Calculated properties

1. InNa2AsTe4 (P2/m, monoclinic): r²SCAN+rVV10 hole mass (along a) 0.29 m_e, hole mass (along b) 0.51 m_e, hole mass (normal to the ab plane) 2.7 m_e
2. CuDyS2 (Pnma, orthorhombic): r2SCAN hole mass (along b) 0.68 m_e, hole mass (along c) 1.4 m_e, hole mass (along a) 2.2 m_e
3. C22H26Cd2N8O18 (P-1, triclinic): r²SCAN+rVV10 hole mass (at 6° from the normal to the ac plane) 8.7 m_e, hole mass (at 5° from c) 36 m_e
4. PaMnRa2O6 (I4/mmm, tetragonal): r²SCAN+U hole mass (in the ab plane) 4.1 m_e, hole mass (along c) 0.52 m_e
5. GaSbS3 (P21/c): r²SCAN+rVV10 hole mass (at 20° from [101]) 0.95 m_e, hole mass (along b) 1.3 m_e, hole mass (at 7° from [10−1]) 1.6 m_e
6. Rb3Tl2I5 (C2/m): r²SCAN+rVV10 hole mass (along b) 2.0 m_e, hole mass (at 15° from [10−1]) 5.5 m_e, hole mass (at 5° from [101]) 14 m_e
7. matlockite-type praseodymium oxychloride: r2SCAN hole mass (in the ab plane) 2.0 m_e, hole mass (along c) 8.5 m_e
8. RuO(PO4) (C2/c): r2SCAN hole mass (at 3° from c) 0.43 m_e, hole mass (at 3° from the normal to the bc plane) 6.2 m_e, hole mass (along b) 8.9 m_e
9. RaV2O5 (Pmmn): r²SCAN+U hole mass (along a) 3.5 m_e, hole mass (along c) 40 m_e
10. HfRb2H6 (Ama2, orthorhombic): r2SCAN hole mass (along a) 1.0 m_e, hole mass (along b) 1.3 m_e, hole mass (along c) 3.8 m_e
11. Zr2CaSrO6 (Cmmm, orthorhombic): r2SCAN hole mass (along c) 0.96 m_e, hole mass (along b) 2.0 m_e, hole mass (along a) 2.6 m_e
12. Cs3ScV2O8 (P-3m1): r2SCAN hole mass (in the ab plane) 5.1 m_e, hole mass (along c) 3.9 m_e